At the PET-OMAD-S (machine-learned potential) level, HfTi₂MoSi₈ (Pm) shows a bulk modulus of 142 GPa.
According to HSE06@PBE, a sheet of ZrI₂ has a VBM depth below vacuum of 4.20 eV.
At the MACE-MPA-0 (machine-learned potential) level, GaScAl₂O₆ (R3) (biaxial ε_∥ = -0.8%, (11-20) plane) shows a strain energy of 1.368 meV/atom and an average of the two in-plane principal stresses (tension taken as positive) of -2.833 GPa.
According to GGA-PBEsol, GaN has a formation energy of -0.61 eV per atom. Measurements on it find a formation enthalpy of -37.7 kcal/mol (standard heat of formation extracted from N2 equilibrium pressure curve, equilibrium N2 pressure).
According to GGA-PBEsol, rhombohedral BaTiO₃ (remark: doubtful) has an electron band mass of 1.01 m_e. When BaTiO3 (P4mm) is measured, the electron mass is 6.5 m_e (n-type).
According to GGA-PBEsol, SnGe₃ (P3m1) has a formation energy of 0.05 eV per atom.
According to PBE+D3, a sheet of Bi₃SbS₃Te₃ (under an in-plane biaxial strain of -1%) has an electron band mass of 0.13 m_e.
At the GGA-PBE level, BiAlO₃ (R32) shows an electron band mass of 0.59 m_e.
At the PET-OMat-S (machine-learned potential) level, Ta₃Nb₃CN₅ (P4mm) shows a formation energy of -0.92 eV per atom.
According to PBE+D3(BJ), Mo₄S₃Se₄Te (Pm) (+1% uniaxial deformation along [010], cell otherwise fixed) has a strain energy of 1.013 meV/atom and a stress along the uniaxial loading direction (positive for tension) of 1.857 GPa.
At the HSE06 hybrid DFT level, zircon-type ScPO₄ (+1.5% uniaxial deformation along [110], cell otherwise fixed) shows a theoretical direct band gap of 7.027 eV.
According to PW91, a sheet of MoReSe₄ (under an in-plane biaxial strain of +1.5%) has a work function of 4.36 eV.